Calculated properties

With r2SCAN+SOC, we obtain for In3CuP2Te2 [P-4m2, no. 115] (remark: The undoped crystal's own electrons and holes change the coefficient by 10 μV/K or more up to 10¹⁹ per cm³ at 600 K and up to 10¹⁹ at 900 K, and the second set's often at heavier doping and lower temperature too. Those values, of which some even have their sign reversed, hang on the gap, and on giving electrons and holes the same relaxation time. r2SCAN usually makes a gap too narrow. HSE06 gives these bands a gap of 0.66 eV) a Seebeck coefficient α at 300 K without doping of -282 μV K⁻¹, a Seebeck coefficient α at 600 K without doping of -163 μV K⁻¹ and a Seebeck coefficient α at 900 K without doping of -131 μV K⁻¹. With HSE06+SOC, we obtain for CdHg2Te2S [Cmc2_1, no. 36] a Seebeck coefficient α at 300 K without doping of -684 μV K⁻¹, a Seebeck coefficient α at 600 K without doping of -343 μV K⁻¹ and a Seebeck coefficient α at 900 K without doping of -233 μV K⁻¹. With r2SCAN+SOC, we obtain for InAgTeS [Cc, no. 9] (remark: The undoped crystal's own electrons and holes change the coefficient by 10 μV/K or more up to 10¹⁹ per cm³ at 900 K, and the second set's often at heavier doping and lower temperature too. Those values, of which some even have their sign reversed, hang on the gap, and on giving electrons and holes the same relaxation time. r2SCAN usually makes a gap too narrow. HSE06 gives these bands a gap of 1.09 eV) a thermoelectric power of the undoped crystal along its lowest-resistivity direction at 600 K of -350 μV K⁻¹, a thermoelectric power of the undoped crystal along its lowest-resistivity direction at 900 K of -251 μV K⁻¹, an intrinsic Seebeck coefficient along the second most conductive axis at 600 K of -455 μV K⁻¹, an intrinsic Seebeck coefficient along the second most conductive axis at 900 K of -318 μV K⁻¹, a S (undoped, third-best conducting axis, 600 K) of -436 μV K⁻¹ and a S (undoped, third-best conducting axis, 900 K) of -308 μV K⁻¹. With r2SCAN+SOC, we obtain for ordered Cd0.5Zn0.5SnSb2 [I-4, no. 82] (remark: The undoped crystal's own electrons and holes change the coefficient by 10 μV/K or more up to 10¹⁹ per cm³ at 300 K, up to 10¹⁹ at 600 K and up to 10²⁰ at 900 K, and the second set's often at heavier doping and lower temperature too. Those values, of which some even have their sign reversed, hang on the gap, and on giving electrons and holes the same relaxation time. r2SCAN usually makes a gap too narrow) a thermoelectric power of the undoped crystal parallel to the a axis at 300 K of -94 μV K⁻¹, a thermoelectric power of the undoped crystal parallel to the a axis at 600 K of -102 μV K⁻¹, a thermoelectric power of the undoped crystal parallel to the a axis at 900 K of -98 μV K⁻¹, a c-axis Seebeck coefficient αc (undoped, T = 300 K) of -83 μV K⁻¹, a c-axis Seebeck coefficient αc (undoped, T = 600 K) of -76 μV K⁻¹ and a c-axis Seebeck coefficient αc (undoped, T = 900 K) of -64 μV K⁻¹. With r2SCAN+SOC, we obtain for AuTeI [P21/c] (remark: The undoped crystal's own electrons and holes change the coefficient by 10 μV/K or more up to 10¹⁸ per cm³ at 600 K and up to 10¹⁹ at 900 K, and the second set's often at heavier doping and lower temperature too. Those values hang on the gap, and on giving electrons and holes the same relaxation time. r2SCAN usually makes a gap too narrow. HSE06 gives these bands a gap of 1.15 eV) a Seebeck coefficient α at 600 K without doping of -167 μV K⁻¹ and a Seebeck coefficient α at 900 K without doping of -110 μV K⁻¹. With r2SCAN+SOC, we obtain for mercury(II) hydroxide fluoride [P2_12_12_1, no. 19] a thermoelectric power of the undoped crystal parallel to the a axis at 900 K of -722 μV K⁻¹, a Seebeck tensor component Sbb at 900 K without doping of -616 μV K⁻¹ and a c-axis Seebeck coefficient αc (undoped, T = 900 K) of -609 μV K⁻¹. With HSE06+SOC, we obtain for the bismuth indium sulfide Bi3In5S12 [C2/m, no. 12] a thermoelectric power of the undoped crystal along its lowest-resistivity direction at 900 K of -810 μV K⁻¹, an intrinsic Seebeck coefficient along the second most conductive axis at 900 K of 21 μV K⁻¹ and a S (undoped, third-best conducting axis, 900 K) of -411 μV K⁻¹. With HSE06+SOC, we obtain for ScSeS [C2/m, no. 12] a Seebeck coefficient α at 600 K without doping of -66 μV K⁻¹ and a Seebeck coefficient α at 900 K without doping of -48 μV K⁻¹.